Relaxed structures from a DFT study of Pt on Ga's site in GaAs (F-43m)

They can include metastable forms and reference structures, such as a clean host or a free molecule. Learned potentials proposed many of the starting structures, and made any amorphous part.

A periodic cell (As128Ga127Pt, charge +1, net moment 2 μB), relaxed in r2SCAN:
256
Lattice="-11.3358 11.3358 11.3358 11.3358 -11.3358 11.3358 11.3358 11.3358 -11.3358" pbc="T T T"
As 9.907 12.672 -9.906
Ga 11.326 8.536 -8.501
Ga 8.46 11.315 -8.46
As 7.082 7.088 -7.082
As 12.756 7.104 -7.091
As 9.91 9.922 -7.065
As 7.062 12.759 -7.062
Ga 5.666 5.665 -5.665
Ga 11.33 5.679 -5.672
Ga 8.492 8.496 -5.652
Ga 5.651 11.329 -5.651
Ga 8.5 14.166 -5.659
As 7.089 4.252 -4.253
As 12.751 4.259 -4.257
As 4.247 7.079 -4.247
As 9.918 7.086 -4.244
As 7.078 9.917 -4.241
As 4.241 12.757 -4.241
As 9.916 12.752 -4.242
Ga 11.334 2.837 -2.839
Ga 2.83 5.659 -2.83
Ga 8.501 5.665 -2.829
Ga 14.166 5.67 -2.834
Ga 5.661 8.496 -2.827
Ga 11.335 8.503 -2.828
Ga 2.827 11.334 -2.827
Ga 8.496 11.336 -2.827
Ga 5.663 14.173 -2.83
Ga 2.832 17.019 -2.832
As 4.245 4.233 -1.42
As 15.581 4.25 -1.417
As 9.921 4.251 -1.416
As 1.415 7.075 -1.414
As 7.079 7.077 -1.415
As 12.753 7.085 -1.414
As 4.245 9.916 -1.414
As 9.915 9.918 -1.414
As 1.414 12.757 -1.414
As 7.078 12.755 -1.414
As 4.245 15.597 -1.415
As 1.411 18.448 -1.411
Ga 5.682 0 0
Ga 11.336 0 0
Ga 16.989 0 0
Ga 2.834 2.801 0.009
Ga 8.507 2.833 0.001
Ga 14.164 2.833 0
Ga 19.841 2.796 -0.008
Ga 0 5.653 0
Ga 5.663 5.657 0.006
Ga 11.336 5.668 0
Ga 17.01 5.656 -0.005
Ga 2.83 8.496 0.001
Ga 8.497 8.499 0.002
Ga 0 11.336 0
Ga 5.662 11.336 0
Ga 2.83 14.176 0
Ga 0 17.018 0.001
As 7.093 -1.416 1.42
As 12.75 -1.418 1.421
As 18.402 -1.414 1.426
As 1.43 -1.342 1.435
As 4.27 1.414 1.425
As 9.921 1.418 1.421
As 15.578 1.416 1.42
As 1.412 4.223 1.412
As 18.429 4.23 1.42
As 7.091 4.25 1.418
As 12.751 4.251 1.417
As -1.415 7.075 1.415
As 4.245 7.075 1.416
As 9.919 7.085 1.415
As 1.414 9.915 1.415
As 7.079 9.917 1.415
As -1.414 12.756 1.415
As 4.246 12.756 1.414
As 9.915 12.754 1.415
As 1.414 15.597 1.415
As -1.412 18.447 1.412
Ga 5.677 -2.831 2.836
Ga 11.334 -2.837 2.839
Ga 16.989 -2.84 2.844
Ga 8.508 0 2.84
Ga 14.163 0 2.84
Ga 0.008 2.797 2.831
Ga 5.683 2.84 2.843
Ga 11.338 2.838 2.84
Ga 16.995 2.831 2.836
Ga -2.83 5.657 2.83
Ga 2.832 5.653 2.833
Ga 8.506 5.671 2.835
Ga 14.171 5.665 2.83
Ga 0 8.496 2.831
Ga 5.663 8.499 2.831
Ga 11.336 8.503 2.829
Ga -2.827 11.333 2.828
Ga 2.827 11.338 2.828
Ga 8.496 11.336 2.828
Ga 0 14.175 2.831
Ga 5.661 14.176 2.827
Ga -2.833 17.018 2.833
Ga 2.83 17.013 2.831
Ga 2.876 0.021 2.877
As -1.419 4.231 4.244
As -4.247 7.078 4.247
As 1.416 7.075 4.245
As 7.083 7.084 4.248
As 12.753 7.086 4.245
As -1.414 9.916 4.246
As 4.241 9.915 4.242
As 9.916 9.92 4.243
As -4.241 12.756 4.241
As 1.414 12.755 4.246
As 7.078 12.755 4.242
As -1.416 15.596 4.246
As 4.247 15.593 4.248
As 7.088 -4.252 4.253
As 12.751 -4.259 4.258
As 4.274 -1.424 4.274
As 9.922 -1.419 4.257
As 15.578 -1.418 4.259
As 1.425 1.414 4.27
As 7.094 1.419 4.259
As 12.75 1.419 4.258
As 4.254 4.248 4.254
As 9.92 4.259 4.258
As 15.583 4.252 4.253
Ga 5.666 -5.665 5.666
Ga 2.836 -2.831 5.677
Ga 8.505 -2.837 5.673
Ga 14.163 -2.839 5.675
Ga 0 0 5.684
Ga 5.684 0.007 5.685
Ga 11.336 0 5.674
Ga 2.843 2.839 5.683
Ga 8.509 2.84 5.675
Ga 14.167 2.837 5.673
Ga -5.666 5.665 5.666
Ga 0.005 5.656 5.663
Ga 5.67 5.67 5.67
Ga 11.341 5.679 5.674
Ga -2.827 8.496 5.661
Ga 2.831 8.498 5.664
Ga 8.5 8.505 5.659
Ga -5.651 11.328 5.651
Ga 0 11.336 5.662
Ga 5.651 11.343 5.652
Ga -2.831 14.173 5.664
Ga 2.827 14.175 5.661
Ga 8.493 14.176 5.653
As 4.253 -4.253 7.089
As 9.92 -4.261 7.091
As 1.419 -1.417 7.094
As 7.094 -1.421 7.095
As 12.75 -1.42 7.09
As 4.258 1.419 7.094
As 9.922 1.42 7.091
As -4.253 4.252 7.089
As 1.417 4.25 7.091
As 7.088 4.258 7.089
As 12.752 4.261 7.091
As -7.082 7.088 7.082
As -1.415 7.076 7.078
As 4.247 7.083 7.083
As 9.916 7.104 7.092
As -4.242 9.917 7.078
As 1.414 9.916 7.079
As 7.062 9.912 7.062
As -7.061 12.76 7.061
As -1.414 12.755 7.079
As 4.242 12.754 7.078
As 9.911 12.75 7.066
As 7.082 15.584 7.082
Ga 8.503 -5.682 8.504
Ga 5.673 -2.837 8.505
Ga 11.335 -2.84 8.506
Ga 2.839 0 8.509
Ga 8.508 0.002 8.509
Ga 0.001 2.833 8.508
Ga 5.675 2.84 8.509
Ga 11.336 2.84 8.506
Ga -2.83 5.665 8.501
Ga 2.834 5.671 8.506
Ga 8.506 5.678 8.506
Ga -5.653 8.496 8.493
Ga 0.002 8.498 8.497
Ga 5.659 8.505 8.5
Ga 11.344 8.538 8.504
Ga -8.459 11.315 8.459
Ga -2.828 11.336 8.497
Ga 2.828 11.336 8.497
Ga 8.46 11.357 8.46
Ga -5.659 14.167 8.5
Ga 5.653 14.175 8.493
As 9.924 -7.112 9.924
As 7.091 -4.261 9.92
As 4.257 -1.419 9.922
As 9.921 -1.421 9.922
As 1.421 1.418 9.922
As 7.09 1.42 9.922
As -1.417 4.251 9.921
As 4.257 4.259 9.92
As 9.921 4.261 9.922
As -4.245 7.086 9.919
As 1.415 7.085 9.919
As 7.091 7.104 9.916
As -7.067 9.922 9.911
As -1.414 9.918 9.915
As 4.242 9.919 9.917
As 9.904 9.995 9.907
As -9.902 12.681 9.901
As 7.066 12.75 9.911
As -4.242 12.752 9.917
As 1.414 12.754 9.915
Ga 2.84 -2.838 11.335
Ga 8.506 -2.84 11.336
Ga 0 0 11.336
Ga 5.674 0 11.336
Ga -2.84 2.838 11.334
Ga 2.839 2.838 11.338
Ga 8.505 2.84 11.336
Ga -5.674 5.68 11.331
Ga 0 5.668 11.336
Ga 5.673 5.679 11.342
Ga -8.505 8.538 11.328
Ga -2.829 8.503 11.335
Ga 2.828 8.503 11.337
Ga 8.503 8.537 11.346
Pt -11.331 11.336 11.333
As 4.258 -4.26 12.752
As 1.421 -1.418 12.75
As 7.09 -1.42 12.75
As 4.257 1.419 12.75
As -4.258 4.259 12.751
As 1.417 4.251 12.751
As 7.091 4.261 12.752
As -7.093 7.105 12.756
As -1.415 7.085 12.753
As 4.245 7.086 12.753
Ga 5.675 -2.84 14.163
Ga 2.839 0 14.164
Ga -0.001 2.833 14.164
Ga 5.673 2.837 14.167
Ga -2.835 5.671 14.166
Ga 2.83 5.665 14.17
As 4.258 -1.419 15.578
As 1.419 1.417 15.578
As -1.418 4.251 15.58
As 4.253 4.253 15.583
Ga 2.843 -2.84 16.989
Ga 0 0 16.989
Ga 2.836 2.831 16.994
Ga -0.006 5.657 17.009
As 1.425 -1.414 18.402
As 1.42 4.233 18.427
Ga -0.009 2.801 19.837

A periodic cell (As128Ga127Pt, charge +1, net moment 2 μB), relaxed in HSE06:
256
Lattice="-11.3671 11.3671 11.3671 11.3671 -11.3671 11.3671 11.3671 11.3671 -11.3671" pbc="T T T"
As 9.93 12.699 -9.93
Ga 11.353 8.564 -8.526
Ga 8.477 11.336 -8.477
As 7.1 7.107 -7.1
As 12.79 7.128 -7.114
As 9.937 9.948 -7.08
As 7.082 12.794 -7.082
Ga 5.681 5.68 -5.68
Ga 11.362 5.697 -5.69
Ga 8.514 8.517 -5.665
Ga 5.667 11.359 -5.667
Ga 8.524 14.204 -5.674
As 7.107 4.263 -4.264
As 12.786 4.273 -4.271
As 4.258 7.096 -4.258
As 9.945 7.104 -4.255
As 7.096 9.944 -4.252
As 4.253 12.791 -4.253
As 9.943 12.787 -4.252
Ga 11.366 2.846 -2.848
Ga 2.837 5.672 -2.837
Ga 8.524 5.68 -2.837
Ga 14.204 5.687 -2.843
Ga 5.675 8.518 -2.834
Ga 11.366 8.526 -2.835
Ga 2.835 11.365 -2.835
Ga 8.519 11.367 -2.834
Ga 5.679 14.213 -2.838
Ga 2.841 17.066 -2.841
As 4.252 4.238 -1.423
As 9.949 4.262 -1.421
As 15.622 4.263 -1.421
As 1.418 7.093 -1.418
As 7.096 7.094 -1.419
As 12.788 7.105 -1.418
As 4.257 9.943 -1.417
As 9.941 9.945 -1.417
As 1.418 12.792 -1.418
As 7.097 12.791 -1.417
As 4.256 15.641 -1.42
As 1.416 18.5 -1.415
Pt 0 -0.001 0
Ga 5.702 0 0
Ga 11.367 0 0
Ga 17.032 0 0
Ga 2.84 2.803 0.014
Ga 8.532 2.841 0.002
Ga 14.202 2.841 -0.001
Ga 19.894 2.803 -0.014
Ga 0 5.668 0
Ga 5.676 5.67 0.006
Ga 11.367 5.683 0
Ga 17.058 5.67 -0.005
Ga 2.838 8.519 0.001
Ga 8.519 8.521 0.002
Ga 0 11.367 0
Ga 5.677 11.367 0
Ga 2.838 14.215 0
Ga 0 17.066 0
As 7.115 -1.42 1.424
As 12.785 -1.422 1.426
As 18.447 -1.419 1.43
As 1.437 -1.333 1.438
As 4.287 1.419 1.43
As 9.95 1.422 1.426
As 15.619 1.42 1.424
As 1.415 4.234 1.416
As 18.482 4.238 1.423
As 7.112 4.262 1.422
As 12.786 4.262 1.421
As -1.418 7.093 1.419
As 4.256 7.093 1.42
As 9.946 7.105 1.419
As 1.418 9.942 1.418
As 7.097 9.944 1.418
As -1.418 12.792 1.418
As 4.257 12.791 1.418
As 9.941 12.789 1.418
As 1.418 15.641 1.419
As -1.416 18.5 1.416
Ga 5.693 -2.837 2.844
Ga 11.366 -2.846 2.849
Ga 8.533 0 2.848
Ga 14.201 0 2.848
Ga 0.014 2.803 2.841
Ga 11.369 2.846 2.849
Ga 17.041 2.837 2.844
Ga -2.837 5.671 2.837
Ga 2.841 5.668 2.841
Ga 8.53 5.687 2.843
Ga 14.21 5.68 2.838
Ga 0.001 8.519 2.838
Ga 5.679 8.522 2.839
Ga 11.368 8.526 2.835
Ga -2.835 11.365 2.835
Ga 2.835 11.369 2.835
Ga 8.519 11.367 2.834
Ga -0.001 14.215 2.838
Ga 5.675 14.216 2.834
Ga -2.841 17.066 2.841
Ga 2.837 17.062 2.838
Ga 17.033 -2.85 2.853
Ga 2.89 0.031 2.891
Ga 5.701 2.85 2.853
As 7.107 -4.263 4.265
As 12.786 -4.273 4.271
As 4.285 -1.427 4.286
As 9.949 -1.424 4.27
As 15.619 -1.423 4.271
As 1.43 1.419 4.287
As 7.115 1.423 4.271
As 12.785 1.423 4.27
As -1.423 4.238 4.253
As 4.267 4.26 4.267
As 9.948 4.273 4.271
As 15.627 4.263 4.265
As -4.258 7.096 4.258
As 1.42 7.094 4.257
As 7.103 7.104 4.26
As 12.789 7.104 4.256
As -1.418 9.943 4.257
As 4.253 9.943 4.253
As 9.943 9.947 4.253
As -4.253 12.792 4.253
As 1.418 12.791 4.257
As 7.096 12.79 4.252
As -1.42 15.641 4.257
As 4.258 15.638 4.258
Ga 5.681 -5.68 5.681
Ga 2.843 -2.837 5.693
Ga 8.529 -2.846 5.689
Ga 14.201 -2.849 5.692
Ga 0 0 5.703
Ga 5.7 0.008 5.701
Ga 11.367 0 5.691
Ga 2.853 2.85 5.702
Ga 8.533 2.849 5.692
Ga 14.206 2.846 5.689
Ga -5.681 5.68 5.681
Ga 0.006 5.67 5.677
Ga 5.686 5.687 5.687
Ga 11.373 5.697 5.691
Ga -2.834 8.518 5.676
Ga 2.838 8.522 5.679
Ga 8.524 8.53 5.674
Ga -5.667 11.359 5.667
Ga 0 11.367 5.677
Ga 5.667 11.375 5.667
Ga -2.839 14.213 5.679
Ga 2.834 14.216 5.676
Ga 8.514 14.217 5.666
As 4.264 -4.263 7.108
As 9.947 -4.274 7.111
As 1.424 -1.42 7.115
As 7.114 -1.425 7.114
As 12.785 -1.424 7.111
As 4.271 1.423 7.115
As 9.949 1.424 7.111
As -4.264 4.263 7.108
As 1.422 4.262 7.112
As 7.109 4.271 7.109
As 12.787 4.274 7.111
As -7.1 7.107 7.101
As -1.419 7.094 7.096
As 4.26 7.104 7.103
As 9.944 7.129 7.115
As -4.252 9.944 7.097
As 1.418 9.944 7.098
As 7.082 9.94 7.082
As -7.082 12.794 7.082
As -1.418 12.791 7.098
As 4.252 12.79 7.096
As 9.937 12.786 7.08
As 7.1 15.627 7.101
Ga 8.526 -5.699 8.526
Ga 5.688 -2.846 8.529
Ga 11.366 -2.848 8.53
Ga 2.848 0 8.533
Ga 8.532 0.002 8.532
Ga 0.001 2.841 8.532
Ga 5.692 2.849 8.533
Ga 11.368 2.848 8.53
Ga -2.837 5.68 8.524
Ga 2.843 5.687 8.53
Ga 8.53 5.696 8.53
Ga -5.666 8.517 8.515
Ga 0.001 8.521 8.519
Ga 5.674 8.53 8.524
Ga 11.381 8.564 8.527
Ga -8.477 11.336 8.477
Ga -2.834 11.367 8.519
Ga 2.834 11.367 8.519
Ga 8.477 11.398 8.477
Ga -5.674 14.204 8.524
Ga 5.666 14.217 8.515
As 7.111 -4.274 9.948
As 4.27 -1.424 9.95
As 9.949 -1.425 9.949
As 1.426 1.422 9.95
As 7.11 1.424 9.95
As -1.421 4.262 9.949
As 4.271 4.273 9.948
As 9.949 4.274 9.949
As -4.255 7.105 9.946
As 1.418 7.105 9.947
As 7.115 7.129 9.944
As -7.081 9.948 9.938
As -1.417 9.945 9.942
As 4.252 9.947 9.944
As 9.93 10.035 9.93
As -9.931 12.7 9.929
As -4.252 12.787 9.944
As 1.417 12.789 9.942
As 7.08 12.786 9.937
As 9.951 -7.133 9.952
Ga 2.848 -2.846 11.366
Ga 8.529 -2.848 11.367
Ga 0 0 11.367
Ga 5.69 0 11.367
Ga -2.849 2.846 11.366
Ga 2.848 2.846 11.369
Ga 8.529 2.848 11.368
Ga -5.691 5.697 11.362
Ga 0 5.684 11.367
Ga 5.691 5.697 11.373
Ga -2.835 8.526 11.366
Ga 2.835 8.526 11.369
Ga -8.527 8.564 11.354
Ga 8.527 8.564 11.381
As 4.271 -4.273 12.786
As 1.426 -1.422 12.785
As 7.11 -1.424 12.785
As 4.27 1.423 12.785
As -4.271 4.273 12.786
As 1.421 4.262 12.786
As 7.111 4.274 12.787
As -7.115 7.129 12.791
As -1.418 7.105 12.788
As 4.255 7.105 12.789
Ga 5.692 -2.849 14.202
Ga 2.848 0 14.202
Ga -0.001 2.841 14.202
Ga 5.688 2.845 14.206
Ga -2.843 5.687 14.205
Ga 2.837 5.68 14.21
As 4.271 -1.423 15.62
As 1.424 1.42 15.62
As -1.422 4.263 15.623
As 4.264 4.263 15.627
Ga 2.853 -2.85 17.033
Ga 0 0 17.032
Ga 2.843 2.837 17.041
Ga -0.006 5.67 17.058
As 1.43 -1.419 18.448
As 1.423 4.238 18.482
Ga -0.014 2.803 19.894

A periodic cell (As128Ga127Pt, charge +1), relaxed in HSE06:
256
Lattice="-11.3671 11.3671 11.3671 11.3671 -11.3671 11.3671 11.3671 11.3671 -11.3671" pbc="T T T"
Ga 8.606 11.364 -8.606
As 7.158 12.787 -7.158
As 9.962 9.939 -7.13
Ga 5.68 5.681 -5.68
Ga 8.529 8.522 -5.697
Ga 14.197 8.525 -5.695
Ga 5.719 11.363 -5.719
As 7.095 4.259 -4.257
As 4.268 7.118 -4.268
As 9.946 7.102 -4.269
As 15.623 7.108 -4.271
As 7.118 9.948 -4.276
As 12.782 9.946 -4.273
As 4.288 12.781 -4.289
As 4.26 18.461 -4.26
Ga 2.858 11.366 -2.858
Ga 5.699 14.194 -2.852
Ga 2.861 17.002 -2.861
Ga 5.672 2.842 -2.831
Ga 11.365 2.839 -2.834
Ga 17.064 2.845 -2.837
Ga 2.843 5.712 -2.843
Ga 8.522 5.683 -2.842
Ga 14.209 5.684 -2.844
Ga 5.692 8.533 -2.848
Ga 11.367 8.522 -2.846
Ga 8.536 11.365 -2.848
As 7.094 1.421 -1.415
As 12.791 1.422 -1.415
As 18.498 1.428 -1.404
As 4.268 4.294 -1.426
As 9.943 4.264 -1.42
As 15.636 4.265 -1.421
As 1.425 7.134 -1.425
As 7.11 7.114 -1.424
As 12.787 7.103 -1.423
As 9.951 9.945 -1.424
As 4.274 9.954 -1.426
As 1.429 12.778 -1.429
As 7.117 12.782 -1.424
As 4.276 15.603 -1.424
As 1.432 18.399 -1.433
As 1.335 1.522 -1.332
Ga 5.669 0 0
Ga 11.367 0 0
Ga 17.065 0 0
Pt 22.73 0 -0.002
Ga 8.52 2.845 0
Ga 14.214 2.845 0.001
Ga 2.848 2.919 0.03
Ga 0 5.732 0.001
Ga 5.691 5.704 0.008
Ga 11.367 5.684 0
Ga 2.85 8.545 0.001
Ga 8.532 8.529 0.002
Ga 14.201 8.529 -0.002
Ga 0 11.367 0
Ga 5.696 11.367 0
Ga 2.85 14.19 0
Ga -0.001 17.002 0
Ga 5.69 17.031 -0.007
Ga 2.846 19.817 -0.03
As -1.333 1.523 1.336
As 1.333 21.215 1.333
As 4.236 1.428 1.405
As 9.942 1.422 1.416
As 15.64 1.421 1.415
As 1.433 4.335 1.434
As 7.097 4.265 1.421
As 12.79 4.264 1.421
As -1.426 7.134 1.426
As 4.276 7.131 1.425
As 9.946 7.103 1.424
As 12.782 9.945 1.425
As 1.429 9.956 1.429
As 7.117 9.952 1.425
As -1.429 12.778 1.429
As 4.274 12.78 1.427
As 1.425 15.6 1.426
As 7.11 15.621 1.424
As -1.434 18.399 1.433
As 4.266 18.442 1.427
Ga 2.76 0.004 2.76
Ga 8.518 0.002 2.831
Ga 14.215 -0.002 2.831
Ga 5.67 2.846 2.838
Ga 11.369 2.838 2.835
Ga 17.061 2.842 2.831
Ga 0.029 2.92 2.849
Ga -2.844 5.712 2.844
Ga 8.525 5.684 2.845
Ga 14.211 5.683 2.842
Ga 11.366 8.522 2.847
Ga 8.536 11.369 2.849
Ga 5.692 14.201 2.849
Ga 2.843 17.023 2.843
Ga -0.03 19.817 2.847
Ga 2.861 5.732 2.862
Ga 0 8.545 2.851
Ga 5.699 8.54 2.853
Ga -2.859 11.366 2.859
Ga 2.858 11.368 2.859
Ga -0.001 14.19 2.851
Ga -2.861 17.002 2.861
As 4.208 -1.42 4.209
As 15.643 -1.419 4.249
As 1.404 1.428 4.237
As 7.091 1.419 4.249
As 7.095 -4.259 4.257
As 12.791 -4.254 4.257
As 9.942 -1.415 4.25
As 12.791 1.415 4.25
As -1.427 4.294 4.269
As 4.26 4.273 4.261
As 9.942 4.253 4.256
As 15.638 4.259 4.257
As -4.269 7.118 4.269
As 1.424 7.131 4.277
As 7.11 7.108 4.271
As 12.788 7.102 4.27
As 9.951 9.946 4.273
As -1.427 9.954 4.275
As 4.288 9.953 4.289
As -4.289 12.781 4.289
As 1.426 12.78 4.275
As 7.118 12.786 4.276
As -1.425 15.603 4.277
As 4.268 15.617 4.269
As 1.426 18.442 4.267
As -4.261 18.461 4.261
Ga 5.647 0.004 5.648
Ga 5.679 -5.681 5.68
Ga 11.359 -5.664 5.676
Ga 8.514 -2.827 5.668
Ga 14.215 -2.834 5.675
Ga 0 0 5.67
Ga 11.367 0 5.671
Ga -2.831 2.843 5.673
Ga 2.837 2.846 5.67
Ga 8.518 2.834 5.675
Ga 14.219 2.827 5.668
Ga -5.68 5.681 5.68
Ga 0.007 5.704 5.692
Ga 5.687 5.686 5.687
Ga 11.374 5.663 5.675
Ga -2.849 8.533 5.693
Ga 2.852 8.54 5.7
Ga 8.536 8.524 5.695
Ga 14.204 8.522 5.698
Ga -5.719 11.363 5.719
Ga 0 11.367 5.697
Ga 5.719 11.371 5.719
Ga -2.853 14.194 5.7
Ga 2.848 14.201 5.693
Ga -0.008 17.031 5.691
As 7.106 -7.094 7.107
As 12.793 -7.075 7.1
As 9.942 -4.236 7.091
As 7.078 -1.414 7.078
As 12.793 -1.413 7.093
As -1.416 1.421 7.095
As 4.248 1.419 7.092
As 9.94 1.413 7.093
As 7.098 4.249 7.099
As 12.791 4.236 7.091
As -4.257 4.259 7.096
As 1.421 4.265 7.098
As -1.425 7.114 7.111
As 4.271 7.108 7.11
As 9.94 7.073 7.099
As -4.276 9.948 7.119
As 12.771 9.939 7.132
As 1.424 9.952 7.118
As -1.425 12.782 7.117
As 4.276 12.786 7.119
As 1.424 15.621 7.11
As 7.157 9.947 7.158
As -7.158 12.787 7.158
Ga 11.337 -8.45 8.521
Ga 8.506 -5.635 8.507
Ga 5.667 -2.827 8.515
Ga 11.366 -2.823 8.517
Ga 2.831 0.002 8.519
Ga 8.508 0.001 8.509
Ga -0.001 2.845 8.521
Ga 5.674 2.834 8.519
Ga 11.367 2.822 8.517
Ga -2.842 5.683 8.523
Ga 2.844 5.684 8.525
Ga 8.523 5.655 8.524
Ga 11.395 8.447 8.518
Ga -5.698 8.522 8.53
Ga 0.002 8.529 8.533
Ga 5.694 8.524 8.536
Ga -2.849 11.365 8.536
Ga 2.848 11.369 8.536
Ga -8.607 11.364 8.607
Ga 8.606 11.369 8.607
As 9.934 -7.033 9.935
As 7.09 -4.236 9.943
As 4.249 -1.415 9.943
As 9.938 -1.411 9.938
As 1.415 1.422 9.943
As 7.092 1.413 9.941
As 9.941 4.233 9.942
As -1.421 4.264 9.944
As 4.256 4.253 9.943
As -4.27 7.102 9.946
As 1.423 7.103 9.947
As 7.098 7.073 9.94
As 10.032 9.842 10.032
As -7.131 9.939 9.963
As -1.425 9.945 9.952
As 4.272 9.946 9.952
Ga 8.519 -8.449 11.338
Ga 5.675 -5.664 11.36
Ga 8.516 -2.823 11.367
Ga -0.001 0 11.367
Ga 5.67 0 11.367
Ga -2.835 2.839 11.365
Ga 2.834 2.838 11.37
Ga 8.516 2.822 11.368
Ga 0 5.684 11.367
Ga 5.675 5.663 11.375
Ga 8.518 8.448 11.396
Ga -2.847 8.522 11.368
Ga 2.846 8.522 11.367
As 7.099 -7.074 12.794
As 4.256 -4.254 12.792
As 7.092 -1.413 12.794
As -1.416 1.422 12.792
As 4.249 1.415 12.792
As 7.09 4.236 12.792
As 1.42 4.264 12.791
As -1.424 7.103 12.788
As 4.269 7.102 12.789
As -4.273 9.946 12.783
As 1.424 9.945 12.783
As 7.131 9.939 12.772
Ga 5.674 -2.834 14.216
Ga 2.831 -0.002 14.216
Ga 0 2.845 14.214
Ga 5.667 2.827 14.22
Ga -2.845 5.684 14.21
Ga 2.842 5.683 14.212
Ga -5.696 8.525 14.198
Ga -0.002 8.529 14.202
Ga 5.697 8.522 14.205
As 4.248 -1.419 15.643
As 1.415 1.421 15.64
As -1.422 4.265 15.637
As 4.256 4.259 15.639
Ga 0 0 17.065
Ga -2.838 2.845 17.065
Ga 2.831 2.842 17.062
As -1.405 1.427 18.499
